| Crystal | Space group | Case | Theory | Average volume per atom [Å^3/atom] |
|---|---|---|---|---|
| BaPdAgBiSb | Pma2 | at 6 gigapascals | PBEsol | 23.9 |